DFT results

Calculations on the reaction [CH3O3S]* + HfCl4 → Cl* + [CH3O3S]HfCl3 at a full inhibitor layer of methanesulfonic acid (bound by MeSO3H + OH* → CH3SO3* + H2O; 3.4 per nm²) on a-SiO₂ with a surface OH coverage of 4.1 per nm² (1.45 nm² periodic slab model) with rev-vdW-DF2//r2SCAN+rVV10 (remark: not checked against measurements; one patch of a glass that a learned potential made; the slab has a lower form) yield a ΔETS (vs. separated reactants) of 0.28 eV, an activation energy from the adsorbed state of 1.27 eV, a reaction energy with the products still adsorbed, referenced to the separated reactants of -0.58 eV and a reaction energy including product desorption, relative to the separated reactants of 0.42 eV.